Within r²SCAN+rVV10, a top Hf atom (originally bonded to 5 F and 1 O) carrying 3 H (the surface has 3 F fewer) on amorphous HfO2 with 6.7 F per nm² (1.19 nm² cell) (remark: one patch of a glass that a learned potential made; the surface is metastable, as it has a lower form) is found to have a Bader charge of the Hf atom of 2.56 e, a total net charge on the ligands (Bader) of -1.76 e, an outward shift of the Hf atom of -0.13 angstrom, a length of the shortest bond between Hf and a surface atom of 1.97 angstrom and a remaining back-bond count of the Hf atom to the surface of 2.
Within r²SCAN+rVV10, a top Hf atom (originally bonded to 6 F) carrying 4 I (the surface has 4 F fewer) on glassy HfF₄ (1.39 nm² supercell) (remark: a state may be metastable; one site of one small amorphous model) is found to have a Bader charge of the Hf atom of 2.28 e, a total net charge on the ligands (Bader) of -1.95 e, an outward shift of the Hf atom of 0.66 angstrom, a length of the shortest bond between Hf and a surface atom of 2.13 angstrom and a remaining back-bond count of the Hf atom to the surface of 2.
Within r²SCAN+rVV10, a top Hf atom (originally bonded to already come out onto the surface, 6.3 Å from its site, and has 6 F) carrying 4 HCOO (the surface has 4 F fewer) on surface-fluorinated monoclinic HfO₂(-111) (F coverage: 18.3 atoms/nm²) (after surface restructuring, in a cell of 1.31 nm²) (remark: the surface has many rebuilt forms, and lower ones may exist; the surface is metastable, as it has a lower form) is found to have a Bader charge of the Hf atom of 2.85 e, a total net charge on the ligands (Bader) of -2.72 e, an outward shift of the Hf atom of 0.37 angstrom, a length of the shortest bond between Hf and a surface atom of 2.13 angstrom and a remaining back-bond count of the Hf atom to the surface of 1.